DFT results

N diffusion along the coincidence interface of W(001) with TiN(001), 8:9 heterointerface supercell, azimuthal angle 45°, misfit strain of -0.2% and -0.2% accommodated in TiN / DFT (PBEsol) (remark: the same calculation in r2SCAN missed its lab check; an idealized interface) / energy of the interstitial N above the most stable state of N there 0.00 eV